DFT results

formula & symmetry & method & result \\
\hline
double perovskite IrCoLa2O6 & - & r²SCAN+U & elastic stiffness constant C44 75.4 GPa; elastic stiffness constant C55 36.1 GPa; elastic stiffness constant C66 34.9 GPa; elastic stiffness constant C15 4.6 GPa; elastic stiffness constant C25 11.7 GPa; elastic stiffness constant C35 -2.5 GPa \\
ScMnMgS4 & C2/c & r2SCAN & elastic stiffness constant C44 34.8 GPa; elastic stiffness constant C55 36.1 GPa; elastic stiffness constant C66 40.5 GPa; elastic stiffness constant C15 -3.2 GPa; elastic stiffness constant C25 1.7 GPa; elastic stiffness constant C35 -4.6 GPa \\
Cs2KPaS4 & P2/m & r²SCAN+rVV10 & elastic stiffness constant C46 4.8 GPa \\
SnV2O6 & P-31m & r2SCAN & elastic stiffness constant C11 387 GPa; elastic stiffness constant C12 148 GPa; elastic stiffness constant C13 162 GPa; elastic stiffness constant C33 312 GPa; elastic stiffness constant C44 126 GPa; elastic stiffness constant C15 4.7 GPa \\